First-principles data

With r2SCAN+U, we obtain for MnO5V2 (C2/c, No. 15) a G-modulus of 61 GPa and a Young's modulus of elasticity of 156 GPa.

Calculations on Co2IrSb (I-4m2, No. 119) with DFT (r2SCAN) yield a G-modulus of 64 GPa and a Young's modulus of elasticity of 174 GPa.

Calculations on AlGeNi4O8 (R3m, No. 160) with r2SCAN+U yield a G-modulus of 91 GPa and a Young's modulus of elasticity of 237 GPa.

Calculations on Fr6STe2 (I4/mmm, No. 139) with r2SCAN+rVV10 yield a G-modulus of 4 GPa and a Young's modulus of elasticity of 11 GPa.

Calculations on AlH4Li (P21/c, No. 14) with DFT (r2SCAN) yield a G-modulus of 36 GPa and a Young's modulus of elasticity of 85 GPa.

With DFT (r2SCAN), we obtain for rock-salt BaSe (Fm-3m) a G-modulus of 23 GPa and a Young's modulus of elasticity of 57 GPa.

With DFT (r2SCAN), we obtain for MnGeO3 (P63/mmc) a G-modulus of 54 GPa and a Young's modulus of elasticity of 146 GPa.

With DFT (r2SCAN), we obtain for LaCoB4 (Pbam) a G-modulus of 120 GPa and a Young's modulus of elasticity of 293 GPa.

Calculations on Co3Ni (Fm-3m, No. 225) with DFT (r2SCAN) yield a G-modulus of 64 GPa and a Young's modulus of elasticity of 173 GPa.

With DFT (r2SCAN), we obtain for CrFe3B3 (Pnma) a G-modulus of 165 GPa and a Young's modulus of elasticity of 401 GPa.

With DFT (r2SCAN), we obtain for NbSiTe (P4/nmm, No. 129) a G-modulus of 29 GPa and a Young's modulus of elasticity of 70 GPa.

Calculations on O9SrV4 (P4/n, No. 85) with r2SCAN+U yield a G-modulus of 40 GPa and a Young's modulus of elasticity of 96 GPa.

Calculations on STi3 (Cmcm, No. 63) with DFT (r2SCAN) yield a G-modulus of 80 GPa and a Young's modulus of elasticity of 203 GPa.

With r2SCAN+U, we obtain for Zn2FeScO5 (P63/mmc) a G-modulus of 58 GPa and a Young's modulus of elasticity of 156 GPa.

With r2SCAN+rVV10, we obtain for AsGaTh2 (I41/amd, No. 141) a G-modulus of 46 GPa and a Young's modulus of elasticity of 118 GPa.

With DFT (r2SCAN), we obtain for Ti4MoNi3 (Pmma) a G-modulus of 38.8 GPa and a Young's modulus of elasticity of 108 GPa.